amorphous InGaZnO4 of low density (5.53 g/cm³), O atom (neighbours Ga at 1.83 Å (which has 4 O), Zn at 1.96 Å (4 O), In at 2.06 Å (5 O)), defect-free, quenched sample 4, 1 eV broadening, energy scale calibrated to ZnO's measured peak / r²SCAN with half a core hole (remark: such values missed their lab check; a learned potential made the glass) / onset of the O K-edge absorption (where the cross-section reaches 0.25 Mb) 531.30 eV / centroid of the O K-edge absorption (over 528 to 548 eV) 538.81 eV / peak energy of the O K-edge absorption (1st of 4 peaks) 532.2 eV / peak energy of the O K-edge absorption (2nd of 4 peaks) 535.9 eV / peak energy of the O K-edge absorption (3rd of 4 peaks) 537.9 eV / peak energy of the O K-edge absorption (4th of 4 peaks) 540.4 eV